Computed values

CeNiMg (P-62m)
functional: SevenNet-l3i5 (machine-learned potential)
volume per atom: 21 Å^3/atom

SrGeCl6 (Fm-3m)
functional: HSE06
calculated E$_g$^dir: 2.996 eV
G$_{VRH}$: 8.49 GPa
E$_{VRH}$: 22.81 GPa
elastic stiffness constant C$_{11}$: 59.94 GPa
elastic stiffness constant C$_{12}$: 6.30 GPa
elastic stiffness constant C$_{44}$: 2.90 GPa

MgPb2ZnSe4 (I-4)
functional: r2SCAN
m$_e$*: 0.47 mₑ

WC-type NbN (P-6m2), +1.5% shear strain between [1-100] and [0001]
functional: HSE06
N(E) within ~0.2 eV of E$_F$: 0.027 states/eV per atom
E(ε) − E(0): 1.863 meV/atom
shear stress τ: 3.726 GPa